W3Al2 in P4/mbm by r2SCAN+rVV10 => DOS within ~0.2 eV of E_F 0.615 states/eV per atom
Mg2Hg5S7 in R3m, +4.5% shear strain between [0001] and [1-100] by r2SCAN meta-GGA => lowest zone-centre optic mode frequency (negative when imaginary) 14.93 cm⁻¹